Calculated properties

Q: What does HSE06 give for interstitial O in a non-crystalline In-Ga-Zn mixed oxide (In:Ga:Zn = 1:4:1 by moles of metal) (remark: a learned potential made the glass; not checked against measurements, and a related check on crystals missed)?
A: The standard deviation over sites of the (0/-2) transition level above the valence band maximum is 0.30 eV.